Simulation summary

- the reaction Rh(CH2CHCH2)(CO)2* → Rh(CH2CHCH2)(CO)* + CO* on Rh(211) precovered with 1.9 CH2CHCH2 per nm², 1.07 nm² cell: RPBE//rev-vdW-DF2 (remark: the layer rearranges into a higher form than its reference, and a lower one may exist) intrinsic activation energy of the surface step, from the adsorbed reactant 0.23 eV, transition-state energy relative to the gas-phase reactant -0.71 eV, TS energy shift, covered minus clean surface, gas-referenced 1.54 eV
- reaction MoH2(Cp)* → MoH(Cp)* + H* on Mo(321): rev-vdW-DF2 (remark: this method missed its lab check) intrinsic activation energy of the surface step, from the adsorbed reactant 0.26 eV
- the reaction Ru(CH3)Cp(CO)2* → Ru(cyclo[CCHCHCHCH])(CH3)(CO)2* + H* on Ru(0001) precovered with 1.9 (Cp) per nm², 1.59 nm² cell: r²SCAN+rVV10//rev-vdW-DF2 (remark: the same calculation in rev-vdW-DF2 missed its lab check on clean surfaces' barriers) intrinsic activation energy of the surface step, from the adsorbed reactant 0.28 eV, transition-state energy relative to the gas-phase reactant -3.09 eV